{"formula": "Al₄AsSb₃", "sg": "Cmmm, no. 65", "case": "under 2 GPa", "xc": "r²SCAN", "longest distance from Al to its first shell of neighbours [Å]": 3.417, "change in volume [%]": -2.924}
{"formula": "nickel aluminum arsenide (Ni₂AlAs)", "sg": "Pmc2₁, no. 26", "case": "-1% (010) biaxial strain", "xc": "PBE", "longest distance from Al to its first shell of neighbours [Å]": 2.537, "strain normal to the (010) plane [%]": 1.366}
{"formula": "aluminum scandium indium nitride (Al₂ScInN₄)", "sg": "P2/m, no. 10", "case": "uniaxially strained by +1.6% along [001]", "xc": "r²SCAN", "longest distance from Al to its first shell of neighbours [Å]": 2.104, "mean transverse strain [%]": -0.331}
{"formula": "Ta-Al compound Ta₃Al₅", "sg": "Pmmm, no. 47", "case": "+2.4% (010) biaxial strain", "xc": "r²SCAN", "longest distance from Al to its first shell of neighbours [Å]": 3.006, "strain normal to the (010) plane [%]": -2.318}
{"formula": "gallium aluminum nitride (GaAl₂N₃)", "sg": "Cm, no. 8", "case": "uniaxially strained by +2% along [100]", "xc": "PBE", "longest distance from Al to its first shell of neighbours [Å]": 1.939, "mean transverse strain [%]": -0.466}
{"formula": "YAlO3", "sg": "Imma", "case": "+2% biaxial strain in the (001) plane", "xc": "PBEsol", "longest distance from Al to its first shell of neighbours [Å]": 1.950, "strain normal to the (001) plane [%]": -1.121}
{"formula": "Al₃BN₄", "sg": "Pm, no. 6", "case": "under 2 GPa", "xc": "PBE", "longest distance from Al to its first shell of neighbours [Å]": 1.953, "change in volume [%]": -0.914}
{"formula": "indium gallium aluminum oxide (In₂GaAlO₆)", "sg": "Cm, no. 8", "case": "-1.2% (100) biaxial strain", "xc": "r²SCAN", "longest distance from Al to its first shell of neighbours [Å]": 1.827, "strain normal to the (100) plane [%]": 1.286}